Simulation summary

When C4HgMgN4S4 (I-4) (same cell size and shape as CdHgC4N4S4) is calculated with r2SCAN, the calculated direct band gap is 2.950 eV.
When magnesium orthosilicate (Cmc21) (-1.2% biaxial strain parallel to (001)) is calculated with HSE12, the calculated direct band gap is 7.484 eV. Measurements on unstrained Mg2SiO4 (forsterite, Pnma) find a band gap of 8.8 eV.
When MgGeP2 (I-42d) (+2.25% shear strain between [100] and [001]) is calculated with PBEsol+D3(BJ), the calculated direct band gap is 1.187 eV. When unstrained MgGeP2 (sphalerite, F-43m) is measured, the band gap is 2.0 eV.
We ran optB86b-vdW on Sr2AuBiO6 (C2/m) (+1.6% biaxial strain in the (010) plane) and found that its calculated direct band gap is 1.566 eV.
We ran HSE06 on BeHg3Te4 (P-43m) and found that its calculated direct band gap is 0.878 eV.
We ran HSE06 on H5LiRb4 (R-3m) and found that its calculated direct band gap is 3.890 eV and its direction-averaged hole mass mh (harmonic mean) is 1.443 m_0.
When AsCdGeP (I212121) is calculated with HSE06, the calculated direct band gap is 1.087 eV.
When InAl2NAs2 (I-4m2) (+2% biaxial strain in the (001) plane) is calculated with TPSSh, the calculated direct band gap is 0.479 eV.
We ran HSE12s on Ge3S2Se2Sn (R3m) (remark: doubtful: it relaxed to a cell whose proportions differ from the given one's by over 8%) and found that its calculated direct band gap is 0.603 eV.
We ran PBEsol+D3 on BaBiCaF (P4/nmm) and found that its calculated direct band gap is 1.025 eV.
When zinc(II) oxide (F-43m) (+1.6% biaxial strain parallel to (110)) is calculated with HSE06, the calculated direct band gap is 2.127 eV. In the lab, unstrained ZnO (zinc blende, F-43m) shows a band gap of 3.27 eV.
We ran LDA on orthorhombic Li2NiO2 and found that its calculated direct band gap is 0.968 eV.